{"compound": "surface-bound CH3C(CH2)CH3 on aluminum-terminated θ-CuAl2(001)", "method": "rev-vdW-DF2", "shortest bond from adsorbate C to surface Al [Å]": 2.02, "longest C-C bond length within the adsorbate [Å]": 1.55}